Crystal, Case, Method, Remark, Result
H-terminated Si(110) (one H per top-layer Si atom), "SiHCl3 adsorbed, 1.25 nm² cell, gas at 10 Pa", transition-state theory on HSE06-D3(BJ)//r2SCAN+rVV10, not checked against measurements, "log₁₀ of the equilibrium fractional surface coverage of the undissociated molecule at 250 °C, reactions excluded -8.7"
clean monoclinic WO3(001), "ordered monolayer of the phosphonic acid C12H27O3P (R-PO(OH)2 → RPO3H* + H*, R = dodecyl, H* on a surface anion), 3.69 molecules per nm², 2 per cell", rev-vdW-DF2, "this kind of calculation missed its lab check; such changes were mostly too negative; protons moved, so the layer isn't quite the equation's product", "work function shift relative to the uncoated surface, from the vacuum potential step in the absence of band bending -2.03 eV"
baddeleyite-type HfO2, "As on the O site, on the O site with 4 Hf neighbours at a mean 2.20 Å, net spin 0 μB at charge +5 and 1 μB at charge +4, in a metastable form at charge +5", DD-r2SCAN, "it has rearranged away from the named sites; one charge is never the lowest (negative U); an unsure charge correction; from an extrapolated curve; such barriers missed their lab check, and real ones can be far lower", "classical electron-capture energy barrier from the crossing of the configuration-coordinate curves, initial charge +5 0.54 eV"
c-BN, "Y on the B site, neutral, 1e20 defects/cm³", r2SCAN + T-matrix and Boltzmann transport, this method missed its lab check, lattice thermal conductivity reduction at 300 K 67 %; added lattice thermal resistivity Δ(1/κL) at 300 K 2.5 m K/kW